Computed values

At the r2SCAN+rVV10 level, a 2D Ga2S3 monolayer of the α-In2Se3 structure type (at +2% biaxial strain, uniform polarization reversal at fixed lattice, starting with the fourfold metal below and sixfold above, s is the path length over all atoms) (remark: not checked against measurements) shows an energy relative to the start at s = 0.31 Å of 6.6 meV per 5-atom cell, an energy relative to the start at s = 0.73 Å of 26.5 meV per 5-atom cell, an energy relative to the start at s = 1.01 Å of 40.1 meV per 5-atom cell, an energy relative to the start at s = 1.34 Å of 48.4 meV per 5-atom cell, an energy relative to the start at s = 1.64 Å of 52.3 meV per 5-atom cell and an energy relative to the start at s = 2.01 Å of 53.1 meV per 5-atom cell.